DFT results

compound, system, theory, remark, result
"Si(100)-(2×1), with one H on each dimer atom", "reaction Si-H* + MoCl5 → Si-MoCl4* + HCl, 1.18 nm² cell, gas at 10 Pa", transition-state theory on HSE06-D3(BJ)//r²SCAN+rVV10, r2SCAN+rVV10 missed its lab check on sticking probabilities; with estimated vibrations, "Arrhenius activation energy of the reaction from the adsorbed state at 250 °C 0.62 eV; log10 of the rate constant from the adsorbed state in s⁻¹ at 250 °C 6.4; log10(k_−1/s⁻¹) for the reverse step at 250 °C 6.4; base-10 logarithm of the reactive sticking coefficient, 250 °C -1.5"
clean TiN (100) facet, "reaction [C2F3O2]* + MoO2Cl2 → Cl* + [C2F3O2]MoO2Cl* at a full inhibitor layer of CF3COOH (bound by CF3COOH → C2O2F3* + ½ H2; 5.6 per nm²), 1.78 nm² cell, gas at 10 Pa", transition-state theory on r²SCAN+rVV10, "not checked against measurements; from a constrained structure, not a true saddle; with estimated vibrations", "Arrhenius activation energy of the reaction from the adsorbed state at 400 °C 3.20 eV; log10(A / s⁻¹) for the reaction from the adsorbed state at 400 °C 10.5; log10 of the rate constant from the adsorbed state in s⁻¹ at 400 °C -13.4; base-10 logarithm of the reactive sticking coefficient, 400 °C -28.7"
amorphous SiO2 with 4.1 Si-CH3 per nm², "reaction aniline → NHPh* + H* (by N-H scission, opening one of the surface's Si-O bonds), 1.45 nm² cell, gas at 10 Pa", transition-state theory on r²SCAN+rVV10, this method missed its lab check on sticking probabilities; may include the release of crowding strain; one patch of a glass that a learned potential made; the saddle covers only part of the step; the slab may have a lower form, "Arrhenius activation energy of the reaction from the adsorbed state at 250 °C 1.18 eV; log10(A / s⁻¹) for the reaction from the adsorbed state at 250 °C 11.6; log10 of the rate constant from the adsorbed state in s⁻¹ at 250 °C 0.2; log10(k_−1/s⁻¹) for the reverse step at 250 °C 4.6; lg(rf / s⁻¹) per site, reverse reaction excluded, T = 250 °C -5.4"
"amorphous MoO3 slab with a surface OH density of 4.1 per nm², modeling the native oxide on molybdenum", "reaction O-H* + butanal → O-(butanal·H)*, 1.46 nm² cell, gas at 10 Pa", transition-state theory on optB88-vdW//r²SCAN+rVV10, "r2SCAN+rVV10 missed its lab check on sticking probabilities; an upper limit; from a constrained structure, not a true saddle; one patch of a glass that a learned potential made; with estimated vibrations", "Arrhenius activation energy of the reaction from the adsorbed state at 250 °C 0.54 eV; log10 of the rate constant from the adsorbed state in s⁻¹ at 250 °C 6.6; log10(k_−1/s⁻¹) for the reverse step at 250 °C 8.5; lg(rf / s⁻¹) per site, reverse reaction excluded, T = 250 °C 3.4"